DFT results

With DSH, we obtain for spinel CdSc2Se4 a calculated E_g (direct) of 1.797 eV.